Task: estimate the HSE06 ΔSCF on r2SCAN geometries result for an In atom (neighbours O at 2.09, 2.14, 2.19, 2.19, 2.29 and 2.32 Å; nearest metal Zn at 2.93 Å) in amorphous InGaZnO₄ cooled from the melt at 3 K/ps (defect-free, quenched sample 5) (remark: not checked against measurements; a learned potential made the glass).
Answer: EB(In 3d) − ⟨EB(In 3d, defect-free film)⟩ -0.08 eV